Calculated properties

According to ωB97M-V/SMD//B3LYP-D4, the aqueous-phase peracetic acid oxidation of the Si-Ge bond in a SiF3-Ge(SiH3)3 cluster representing SiGe (3 further explicit waters, etchant at 1 mol/L, multistep oxidation) (remark: this method missed its lab check) has a relative electronic energy of the product complex (separated reactants set to zero) of -504.3 kJ mol⁻¹.